Computed values

| formula | theory | remark | ΔrE for separately adsorbed species [eV] |
|---|---|---|---|
| IrH(CO)₃* dissociation into IrH(CO)₂* and CO* on Ir(111) | optB88-vdW//rev-vdW-DF2 | this method puts whole depositions too far uphill | -0.51 |
| CH₃N(CH₃)CH₂C(CH₂)O(ads) → CH₃N(CH₃)CHC(CH₂)O(ads) + H(ads) on the Cu(111) surface | r2SCAN+rVV10//rev-vdW-DF2 | not checked against measurements | 0.46 |